With r²SCAN, we obtain for Ag on Al's site in InAl7N8 (Cm) (an ordered alloy, on the 2a site with 4 N neighbours at a mean 1.91 Å) (remark: the spin is unsure) a N_unpaired (q = 0) of 2, a N_unpaired (q = -1) of 1 and a N_unpaired (q = -2) of 0.0. Calculations on fluorine in an interstitial position in c-BAs with r²SCAN (remark: the spin is unsure; a lower state may be missing) yield a N_unpaired (q = +1) of 0.0, a N_unpaired (q = 0) of 1, a N_unpaired (q = -1) of 0.0 and a F local moment for q = 0 (PAW sphere) of 0.04 μ_B. With r2SCAN+rVV10, we obtain for W on Cd's site in wurtzite CdS (P63mc) (remark: the spin is unsure) a N_unpaired (q = +3) of 1, a N_unpaired (q = +2) of 2, a W local moment for q = +3 (PAW sphere) of 0.75 μ_B and a W local moment for q = +2 (PAW sphere) of 1.49 μ_B. Calculations on silicon-site chromium in 4H-SiC (P6₃mc, #186) (at the 2b Wyckoff position with 4 C nearest neighbours, average distance 1.89 Å) with r²SCAN yield a N_unpaired (q = +2) of 0.0, a N_unpaired (q = +1) of 1, a N_unpaired (q = 0) of 2, a N_unpaired (q = -1) of 3, a Cr local moment for q = +1 (PAW sphere) of 1.13 μ_B and a Cr local moment for q = 0 (PAW sphere) of 1.89 μ_B. With r²SCAN, we obtain for oxygen-site arsenic in rhombohedral BaTiO₃ (R3m, #160) a N_unpaired (q = +5) of 0.0, a N_unpaired (q = +3) of 0.0, a N_unpaired (q = 0) of 1, a N_unpaired (q = -1) of 0.0 and an As local moment for q = 0 (PAW sphere) of 0.38 μ_B. Calculations on yttrium-site silicon in YAG (Y₃Al₅O₁₂) with r²SCAN yield a N_unpaired (q = +1) of 0.0, a N_unpaired (q = 0) of 1, a N_unpaired (q = -1) of 0.0 and a Si local moment for q = 0 (PAW sphere) of 0.36 μ_B. Calculations on aluminum-site platinum in ordered Ga₀.₁₂₅Al₀.₈₇₅N (Cm, #8) (ordered compound, not a random alloy, Wyckoff site 2a, 4 × N at d_avg = 1.90 Å) with r²SCAN (remark: the spin is unsure) yield a N_unpaired (q = -3) of 0.0, a Pt local moment for q = +2 (PAW sphere) of 0.42 μ_B, a Pt local moment for q = +1 (PAW sphere) of 0.87 μ_B, a Pt local moment for q = 0 (PAW sphere) of 1.40 μ_B, a Pt local moment for q = -1 (PAW sphere) of 0.98 μ_B and a Pt local moment for q = -2 (PAW sphere) of 0.52 μ_B. With r²SCAN, we obtain for gallium-site tantalum in corundum-type Ga₂O₃ (remark: the spin is unsure) a N_unpaired (q = +2) of 0.0 and a N_unpaired (q = +1) of 1. Calculations on molybdenum-site barium in 2H-MoS₂ with r2SCAN+rVV10 (remark: the spin is unsure) yield a N_unpaired (q = +1) of 1, a N_unpaired (q = -2) of 2, a Ba local moment for q = +1 (PAW sphere) of 0.01 μ_B and a Ba local moment for q = -2 (PAW sphere) of 0.05 μ_B. Calculations on boron in an interstitial position in 2H-MoTe₂ (P6₃/mmc, #194) with r2SCAN+rVV10 (remark: the spin is unsure; a lower state may be missing) yield a N_unpaired (q = +1) of 0.0, a N_unpaired (q = 0) of 1, a N_unpaired (q = -1) of 0.0 and a B local moment for q = 0 (PAW sphere) of 0.03 μ_B. With r2SCAN+rVV10, we obtain for germanium-site chromium in rhombohedral GeTe a N_unpaired (q = +1) of 3, a N_unpaired (q = 0) of 4, a N_unpaired (q = -1) of 5, a Cr local moment for q = +1 (PAW sphere) of 3.15 μ_B, a Cr local moment for q = 0 (PAW sphere) of 3.48 μ_B and a Cr local moment for q = -1 (PAW sphere) of 3.72 μ_B. Calculations on tungsten-site cerium in 2H-WSe₂ (P6₃/mmc, #194) with r2SCAN+rVV10 (remark: the spin is unsure) yield a N_unpaired (q = -1) of 1, a N_unpaired (q = -2) of 0.0 and a Ce local moment for q = -1 (PAW sphere) of 0.11 μ_B.